Computed values

* polar Pca2₁ Hf<sub>0.5</sub>Zr<sub>0.5</sub>O<sub>2</sub> containing Sr on 6.25% of cation sites together with compensating O-site vacancies on 3.12% of O sites, (001) film with ε<sub>xx</sub> = ε<sub>yy</sub> = +2% in the film plane, one quasirandom Hf<sub>15</sub>Zr<sub>15</sub>Sr<sub>2</sub>O<sub>62</sub> supercell, monodomain, index 1 for the long axis, index 3 for the polarization direction relative to fluorite: r2SCAN+rVV10 (remark: not checked against measurements) piezoelectric constant d33,f of a clamped film (along its normal) -6.26 pm/V
* Al,Ti-codoped polar orthorhombic (Pca2_1) Hf<sub>0.5</sub>Zr<sub>0.5</sub>O<sub>2</sub> with Al on 6.25% and Ti on 3.12% of the cation sites and compensating vacancies on 1.56% of the O sites, cell and ions relaxed to zero stress, single Zr<sub>15</sub>Hf<sub>14</sub>Al<sub>2</sub>TiO<sub>63</sub> SQS cell, single-domain state, 1 along the long axis, 3 along P measured from the fluorite phase: PBEsol (remark: not checked against measurements) piezoelectric constant d33,f of a clamped film (along c) -3.64 pm/V
* polar orthorhombic ZrO<sub>2</sub> (space group Pca2_1) with 3.12% of the cations replaced by Si and 3.12% by Ce, cell and ions relaxed to zero stress, single Zr<sub>30</sub>SiCeO<sub>64</sub> SQS cell, single-domain state, 1 along the long axis, 3 along P measured from the fluorite phase: r2SCAN+rVV10 (remark: not checked against measurements) piezoelectric constant d33,f of a clamped film (along c) -5.27 pm/V
* wurtzite ZnS with Ca on 33.3% of the cation sites, stress-free, one quasi-random Zn32Ca16S48 cell, single domain: LDA (remark: not checked against measurements) piezoelectric constant d33,f of a clamped film (along c) 13.47 pm/V
* polar orthorhombic (Pca21) HfO2 with Li on 6.25% of the cation sites and compensating vacancies on 4.69% of the O sites, stress-free, one quasi-random Hf30Li2O61 cell, single domain, axis 1 the long one and 3 along the polarization as counted from fluorite: HSE06 (remark: not checked against measurements) piezoelectric constant d33,f of a clamped film (along c) -1.06 pm/V